Computed values

With GGA-PBE, we obtain for wurtzite SeZn (space group P6_3mc) (-1.2% (10-10) biaxial strain) an elastic strain energy of 2.419 meV per atom and an average in-plane stress (σxx + σyy)/2 (tensile > 0) of -1.296 GPa.
With GGA-PBE, we obtain for Ga2AlAs3 (space group P3m1) a density ρ of 4.574 g/cm3, an avg. NN distance rNN of 2.484 Å, a unit-cell edge length a of 4.062 Å, a unit-cell edge length c of 9.940 Å and an avg. NN distance at the As site (4 neighbors) of 2.487 Å.
With GGA-PBEsol, we obtain for InO4Ta (space group P-4m2) (at 2 GPa) a computed Eg^dir of 3.132 eV.
With r2SCAN+D3(BJ), we obtain for AlAs2B (space group R3m) a C33 of 244.7 GPa, a C44 of 57.71 GPa, a ν (Hill average) of 0.216, a Vickers hardness HV from an empirical formula of 9.925 GPa, an isotropic aggregate VP of 6.492 km/s and a vt (polycrystal) of 3.907 km/s.
With PBE+D3(BJ), we obtain for trigonal Te (+3.6% [0001] uniaxial strain, lateral dimensions fixed) a frequency of the lowest Γ-point optical mode (negative values denote imaginary frequencies) of 77.28 cm^-1.
Calculations on FeRuSi4 (space group R-3m) with MACE-MPA-0 (machine-learned potential) yield a mean atomic volume of 14.2 Å3/atom.
With GGA-PBEsol, we obtain for CNb2 (space group P-3m1) a bulk modulus B0 of 234 GPa.
Calculations on C2Nb4PS (space group P-6m2) (+2.4% (0001) biaxial strain) with DFT-LDA yield an electronic DOS in a window of about ±0.2 eV centered on the Fermi energy of 0.387 states/eV per atom.
With GGA-PBEsol, we obtain for As2In7P5 (space group R3m) a unit-cell edge length a of 4.199 Å, a unit-cell edge length c of 72.01 Å, a density ρ of 5.023 g/cm3 and an avg. NN distance rNN of 2.560 Å.
Calculations on α-ClCs (-1.5% (111) biaxial strain) with GGA-PBE yield a frequency of the lowest Γ-point optical mode (negative values denote imaginary frequencies) of 67.11 cm^-1 and an ε∞ (isotropic average) of 2.770. In experiments on unstrained ClCs (Pm-3m), the electronic permittivity is 2.6 (square of refractive index).
With HSE, we obtain for a two-dimensional (2D) nanosheet of Br2CoPd5 a highest spin magnetic moment among all atomic sites of 2.586 μB.
With PBE+D3(BJ), we obtain for TaNbW2S4Se4 (space group P-6m2) (+1.6% biaxial strain in the (0001) plane) a mean atomic volume of 19.8 Å3/atom.